## Ge5Si11 in P3m1, neutral Ge vacancy (site 2 of 5), 64-atom cell
r²SCAN results
mean outward relaxation of the nearest neighbours around the defect: -0.093 angstrom
max. displacement of host atoms: 0.211 angstrom

## Re1 S6 Ta1 W1, point defect Cl$_\text{S}$ (next to 1 Re and 2 W) in a sheet, 1 in 30
GGA-PBEsol results
remark: doubtful
IP: 4.9 eV

## CaO in P63/mmc, (0001) surface, 9.5 Å film
r²SCAN-L results
conduction band minimum below the vacuum level: 1.1 eV
experiment: CaO (Fm-3m): electron affinity 1 eV

## Cu3 Pt5 in R$\bar{3}$m
r²SCAN results
volume: 14 A^3/atom

## Al1 Co3 Ti2 in P4/mmm, neutral point defect Al$_\text{Ti}$, 24-atom cell
PBEsol+DMFT results
maximum PM-phase persistent d-shell moment: 0.469 μ_B
maximum equal-time d-shell moment: 1.600 μ_B

## Mg3RuPd2In2Ge in Amm2
r²SCAN results
density: 7.205 g/cm3
average distance from each atom to its closest neighbor: 2.674 angstrom
lattice constant a: 3.249 angstrom
b-axis length: 13.01 angstrom
c: 7.514 angstrom
mean bond length at the Ge site for 4-fold coordination: 2.555 angstrom

## Cu2 In1 S2 Se1 in Cc, (010) surface plane, 17.4 Å film
DFT-LDA results
remark: doubtful: it includes the strain energy of another functional's geometry
surface energy σ: 0.7 J m⁻²

## K1 Tl1, (11$\bar{2}$0)-oriented film, about 11 Å thick
HSE results
computed E$_{gap}$: 0.0 eV